Computed values

BEEF-vdW on rescaled rev-vdW-DF2 geometries predicts that substitutional Pt on one Al site 2.3 Å below the Al-terminated θ-CuAl2(001) surface (remark: the same calculation in rev-vdW-DF2 missed its lab check on pure metals) has a substitutional energy of Pt at the Al site (μ_Pt and μ_Al from the pure solids) of -1.08 eV and an E_segr from a like site at 4.7 Å depth to this site (negative if exothermic) of -0.07 eV.
RPBE on rescaled rev-vdW-DF2 geometries predicts that Ru(0001) with one Ru atom 2.1 Å below the surface replaced by N (N moves off-site on relaxation) (remark: the same calculation in rev-vdW-DF2 missed its lab check on pure metals) has an energy change on replacing one ruthenium atom with nitrogen drawn from gaseous NH3 less 3/2 H2, the removed atom going to solid ruthenium of 3.84 eV and an E_segr from a like site at 4.2 Å depth to this site (negative if exothermic) of -0.50 eV.
r2SCAN+rVV10 on rescaled rev-vdW-DF2 geometries predicts that Br in place of one Si atom in the top plane of the Si-terminated C54-TiSi2(111) surface (axes a < b < c, Br relaxes off the site) (remark: the same calculation in rev-vdW-DF2 missed its lab check on pure metals; the clean surface is partly reconstructed) has a Br-for-Si substitutional energy with μ(Br) = E(HBr, gas) − ½E(H2, gas) and μ(Si) = E(solid Si) per atom of -1.40 eV and an E_segr from a like site at 4.4 Å depth to this site (negative if exothermic) of -3.75 eV.
r²SCAN predicts that Ru-for-W substitution in amorphous W2C (averaged over sites) (remark: not checked against measurements; a learned potential made the glass) has a substitution energy relative to bulk Ru and bulk W of 0.08 eV.
rev-vdW-DF2 predicts that N_Mo defect at a depth of 4.6 Å in Mo/Si-terminated tetragonal MoSi2(110) (N moves off-site on relaxation) (remark: this method missed its lab check on pure metals) has an energy change on replacing one molybdenum atom with nitrogen drawn from gaseous NH3 less 3/2 H2, the removed atom going to solid molybdenum of 4.86 eV.
RPBE on rescaled rev-vdW-DF2 geometries gives Rh(110) with one Rh atom 5.2 Å below the surface replaced by Cl (remark: the same calculation in rev-vdW-DF2 missed its lab check on pure metals) a Cl-for-Rh substitutional energy with μ(Cl) = E(HCl, gas) − ½E(H2, gas) and μ(Rh) = E(solid Rh) per atom of 3.83 eV.
r2SCAN+rVV10 on rescaled rev-vdW-DF2 geometries predicts that Cl in place of one N atom 2.1 Å below the TiN(100) surface (remark: the same calculation in rev-vdW-DF2 missed its lab check on pure metals) has a substitution energy (Cl taken from gaseous HCl minus ½ H2, N returned to gaseous NH3 minus 3/2 H2) of 5.24 eV and an E_segr from a like site at 4.3 Å depth to this site (negative if exothermic) of 0.56 eV.
r2SCAN+rVV10 on rescaled rev-vdW-DF2 geometries predicts that the Cu_Ni defect 4.0 Å beneath the Ni/Si-terminated (111) surface of NiSi (indexed with b < a < c) (remark: the same calculation in rev-vdW-DF2 missed its lab check on pure metals) has an incorporation energy of Cu in place of Ni with respect to crystalline Cu and ferromagnetic crystalline Ni of 1.29 eV.